DFT results

| Crystal | Space group | Theory | Result |
|---|---|---|---|
| Y2CuTe4 | Fd-3m | r2SCAN+rVV10 | DOS at E_F with SOC 0.35 per eV per atom |
| Ti5Ni4Ir | P4/mmm | DFT (r2SCAN) | DOS at E_F with SOC 0.78 per eV per atom; spin-orbit-corrected cohesive energy E_coh 5.25 eV atom⁻¹ |